{"formula": "ScGaO3", "sg": "R-3", "xc": "revPBE", "remark": "doubtful: it includes the strain energy of another functional's geometry", "formation energy from the elements [eV atom⁻¹]": -2.5}
{"formula": "Sn2CuAu", "sg": "P-6m2", "case": "(11-20) face, t_film = 10.8 Å", "xc": "GGA-PBEsol", "DOS near E_F (about ±0.2 eV) [states/eV per atom]": 0.410}
{"formula": "Ni3Fe2", "sg": "Immm", "xc": "PET-OMat-S (machine-learned potential)", "bulk modulus B_0 [GPa]": 183}
{"formula": "Rh5Ir", "case": "(100) slab, roughly 13 Å in thickness, corresponding to a {111} face of the cubic parent", "xc": "GGA-PBEsol", "DOS near E_F (about ±0.2 eV) [states/eV per atom]": 1.395}
{"formula": "Pt2Ni2GeSi", "sg": "P3m1", "case": "(11-20) surface, 7.8 Å film", "xc": "GGA-PBEsol", "E_surf [J/m²]": 1.8}
{"formula": "ZrHfBr2Cl6", "sg": "P1", "xc": "r²SCAN", "remark": "doubtful: it includes the strain energy of another functional's geometry", "formation energy referenced to the P2 phases of HfZrCl8 and HfZrBr8 [meV per atom]": 1.032}
{"formula": "CaBe2Ge2", "sg": "P4/nmm", "xc": "LDA", "remark": "doubtful: it includes the strain energy of another functional's geometry", "formation energy from the elements [eV atom⁻¹]": -0.3}
{"formula": "rutile vanadium(IV) oxide", "case": "(100) face, t_film = 11.3 Å", "xc": "r²SCAN", "magnetic moment per atom [μB per atom]": 0.3}
{"formula": "LiLaTiO4", "sg": "P4/nmm", "case": "(100) surface, 7.5 Å film", "xc": "PBEsol+U", "IP [eV]": 5.1}
{"formula": "ferroselite (iron diselenide)", "case": "Sb_Se, 1 out of 16", "xc": "GGA-PBE", "remark": "doubtful: it includes the strain energy of another functional's geometry", "substitutional energy [eV]": 0.8}
{"formula": "Sn2BiSb3Te8", "sg": "Pm", "case": "sheet, 1 layer", "xc": "rev-vdW-DF2", "mean nearest-neighbour (NN) spacing [Å]": 3.066, "thickness between the outermost atoms [Å]": 11.23, "unit-cell edge length a [Å]": 4.354, "unit-cell edge length b [Å]": 7.551}
{"formula": "Ni3Co3Fe2", "sg": "Pmmm", "case": "Pt_Co (next to 2 Co, 4 Fe and 6 Ni), 16.7% Pt doping", "xc": "GGA-PBE", "spin polarization P close to the Fermi level [%]": -44.58, "net μ_spin per cell [Bohr magnetons]": 22.75, "largest atomic spin magnetic moment [Bohr magnetons]": 2.752}
{"formula": "lanthanum copper oxytelluride", "sg": "P4/nmm", "case": "Sb_Te, 1 out of 8", "xc": "r²SCAN", "unit-cell edge length a [Å]": 4.169, "c [Å]": 9.421, "mean dopant–neighbour distance over the 4 closest atoms [Å]": 2.573, "relative change in mean atomic volume [%]": 0.127}
{"formula": "Zr2HfN3", "sg": "C2/m", "case": "(100) face, t_film = 20.6 Å", "xc": "rev-vdW-DF2", "electron work function [eV]": 2.7}
{"formula": "ZrHf3O8", "sg": "P-4m2", "case": "neutral Zr_i, 48-atom cell, chemical potentials of the pure elements", "xc": "r2SCAN+rVV10", "E_form [eV]": 3.7}
{"formula": "lithium hydride", "sg": "R-3m", "case": "neutral Vac_Li, 54-atom supercell at -2.4% equibiaxial strain parallel to (111), H-rich growth conditions", "xc": "LDA", "remark": "doubtful: it includes the strain energy of another functional's geometry", "E_form [eV]": 2.0}